Calculated properties

non-defect Al-O bond near the interface of a-In3GaZn2O8 covered by a-Al2O3, 0.0 Å into the amorphous Al2O3 from interface 1, total charge 0, reaction: among the atoms of Al-O + HF, a step that breaks Zn-O, Zn-O, O-H, O-Al and Al-O and forms Ga-O, Zn-O, Zn-O, Zn-O, O-H and Al-O / r2SCAN + harmonic transition-state theory (remark: one path at one site in one model; a more direct path may be much lower; may include a change elsewhere in the stack; only H's modes are counted; no tunnelling; not checked against measurements) / KIE (k_H/k_D) of the forward reaction at 125 °C 3.2 / KIE (k_H/k_D) of the forward reaction at 400 °C 2.1 / KIE (k_H/k_D) of the reverse reaction at 125 °C 3.3 / KIE (k_H/k_D) of the reverse reaction at 400 °C 2.2
SbBr3 on clean Cu(111), molecular adsorption, coverage 1.14 nm⁻² / r2SCAN+rVV10 (remark: at best metastable, as a reacted form is lower in r2SCAN+rVV10) / Bader net charge on the adsorbed molecule or its fragments -0.36 e / adsorption-induced work function change -1.19 eV